Computed values

wurtzite AlN (P6₃mc, #186), (Mg_Al + Ti_Al) complex, charge +1, spin 1/2, about Cs symmetry, nucleus: N with 3 Al at 1.91 Å and 1 Mg at 2.21 Å, with the most spin
functional: r2SCAN on HSE06 geometries
remark: in a test radical the isotropic part was over 25% off the all-electron value
¹⁴N Fermi contact hyperfine constant: 30.1 MHz
¹⁴N anisotropic hyperfine constant b (A∥ = a + 2b): 26.0 MHz

alpha-GaN, Nb_Ga defect, charge 0, spin 1, about C3v symmetry, nucleus: N with 4 Ga at 1.94 to 1.95 Å, 4.44 Å from the atom with the most spin, mean of 6 alike
functional: r2SCAN on HSE06 geometries
remark: in a test radical the isotropic part was over 25% off the all-electron value
¹⁴N Fermi contact hyperfine constant: 1.00 MHz
¹⁴N anisotropic hyperfine constant b (A∥ = a + 2b): 0.10 MHz